Calculated properties

Task: estimate the r2SCAN+rVV10 result for monoclinic HgGa₄As₄S [Cm, No. 8].
Answer: D_calc 5.85 g/cc, energy relative to competing phases 17 meV/atom and cohesive energy (E_coh) 3.23 eV/atom

Task: estimate the DD-r2SCANH result for Ca2BeSi2O7 [P-421m].
Answer: bandgap difference (lowest direct − fundamental, DD-r2SCANH) 0.28 eV

Q: What does PBEsol give for Ba4MgAg3 [Pmm2]?
A: The formation energy per atom is -0.2 eV/atom.

Q: What does G₀W₀@r2SCAN give for monoclinic Sr₂ScSbO₆ [P2₁/c, No. 14]?
A: The calculated difference between the direct and fundamental G0W0 band gaps without excitonic effects is 0.00 eV.

Measurements on GaAs (F-43m) find a band gap of 1.42 eV (300 K, bulk).
Q: What does DD-r2SCANH with spin-orbit coupling give for cubic gallium(III) arsenide?
A: The calculated band-gap energy is 1.3 eV.

Q: What does G₀W₀@r2SCAN give for MgAlBO4 [Pnma]?
A: The smallest direct bandgap in single-shot GW (G₀W₀) with spin–orbit effects is 10.14 eV and the calculated ΔE_g (direct minus fundamental, SOC-corrected G0W0) is 0.06 eV.

Q: What does HSE06 give for a neutral vacant O site (Va_{O}) in beta-lithium gallium oxide?
A: The change in net magnetic moment per vacancy is 0.00 Bohr magnetons.

Q: What does r2SCAN give for LaBi [Fm-3m]?
A: The net magnetic moment μ is 0.0 μB/atom.

Q: What does r2SCAN+D4 give for the (11-26) surface of Ga2Se3 [R-3m] (remark: perhaps lowered by a distortion)?
A: The surface energy σ is 0.2 J/m².

Q: What does HSE06+D3 give for triclinic Au₃(NO₂)₄(NO₃)₁₆As [P1̄, No. 2]?
A: The calculated E_g^SOC is 3.39 eV, the D_calc is 2.89 g/cc and the energy relative to competing phases is 28 meV/atom.

Q: What does r2SCAN give for rhombohedral Gd₆WO₁₂ [R3̄, No. 148]?
A: The mean atomic volume is 14 Å³/atom.

Q: What does HSEsol give for monoclinic ordered BeSiSb₁.₈₇₅As₀.₁₂₅ [C2, No. 5]?
A: The formation energy per atom is 0.0 eV/atom.

Task: estimate the r2SCAN+rVV10 result for trigonal Mg₂Ga₂SeS₄ [P3m1, No. 156].
Answer: D_calc 3.53 g/cc, energy relative to competing phases 8 meV/atom and cohesive energy (E_coh) 3.94 eV/atom

Q: What does r2SCAN give for TaMo2B2 [P4/mbm]?
A: The incompressibility is 298 GPa.

Q: What does r2SCAN+rVV10 give for orthorhombic Au₃In₂₀CrSe₃₂ [Fmm2, No. 42]?
A: The mean atomic volume is 28 Å³/atom.

Q: What does r2SCAN give for orthorhombic NbWB [Cmcm, No. 63]?
A: The formation energy per atom is -0.6 eV/atom.